Simulation summary

* epsilon-Ni3N, platinum substitutional on nickel, 1 of 18 replaced: DFT (LDA) N(E) within ~0.4 eV of EF 0.714 states/eV per atom
* Sc2AgAl2 [P4/mbm], neutral Ag-on-Sc antisite, 30-atom cell: DFT-r2SCAN N(E) within ~0.4 eV of EF 0.630 states/eV per atom
* ordered Ge0.5Si3Sn0.5C3 [Cm, No. 8], neutral interstitial tin, 28-atom host supercell, chemical potentials taken from the elemental phases: r2SCAN+SOC (remark: doubtful: it includes the strain energy of another functional's geometry) formation energy 9.9 eV
* LaSn [Cmcm, No. 63]: TM N(E) within ~0.2 eV of EF 0.769 states/eV per atom, average Fermi velocity 3.332 10⁵ m/s
* ZnVO3 [Pnma, No. 62], (100) facet, thickness t = 10.2 Å: DFT-HSE06 highest spin moment of any atom 1.020 Bohr magnetons
* LaVO3, (100) surface slab, ≈8 Å thick, O → Se substitution at the outermost O sites: DFT-PBEsol mean nearest-neighbor separation 2.114 Å, z_max − z_min of the atomic positions 9.138 Å, nearest-neighbour distance from a substitution site to the rest of the slab 2.425 Å
* Cu2HfAs2 [P-3m1, No. 164], neutral lithium interstitial, supercell of 30 atoms: DFT (LDA) N(E) within ~0.4 eV of EF 0.283 states/eV per atom
* In2PAs [Pmn21]: DFT-PBEsol ΔEf -0.2 eV/atom
* CoCu2Al2 [I4mm], (110) surface, 4.2 Å film: HISS computed energy band gap 0.0 eV
* Ti5Ru [P6_3/mmc, No. 194], (10-10) facet, thickness t = 9.4 Å: DFT-r2SCAN mean nearest-neighbor separation 2.565 Å, film thickness (nucleus to nucleus) 7.967 Å, shortest interatomic distance d_min 2.453 Å
* Ti2CoNi2Si10 [R-3m, No. 166], neutral vacant silicon site (next to 1 Co, 3 Ni and 6 Si), 45-atom host supercell, chemical potentials taken from the elemental phases: DFT-r2SCAN formation energy 1.7 eV
* Mg2Cd4S3Se3 [P2/m], Te substituting for Se (next to 2 Cd and 4 Mg), 1 in 6: DFT-r2SCAN length of lattice vector a 6.796 Å, unit-cell edge length b 3.927 Å, unit cell dimension c 9.605 Å, ⟨d⟩ from the doped site to its 6 NNs 2.852 Å, relative variation of the volume per atom 2.274 %
* In3Ga3Al2Sb8 [Cm], Ge substituting for Ga (site 1 of 3), 1 in 9: DFT-HSE06 (remark: doubtful: it includes the strain energy of another functional's geometry) substitution energy 1.3 eV
* Y2Si2O7 [P4_32_12, No. 96]: SevenNet-0+D3(BJ) (machine-learned potential) bulk modulus 149 GPa; vs experimental value: Y2Si2O7 (γ, P21/c): bulk modulus = 112 GPa (ceramic)
* TaNiGa, (110) surface slab, ≈12 Å thick, Ga → In substitution at the outermost Ga sites: DFT-HSE06 computed energy band gap 0.0 eV
* Zn6Se5Te [P31m, No. 157]: PBEsol+D3 hole effective mass (harmonic mean over directions) 0.241 mₑ